{"compound": "orthorhombic Lu2Mo3O12", "method": "r2SCAN", "total magnetic moment per atom [μ_B/atom]": 0.0}
{"compound": "trigonal Ba6Ti7Ta9O42", "space_group": "No. 143", "method": "r2SCAN", "total magnetic moment per atom [μ_B/atom]": 0.0}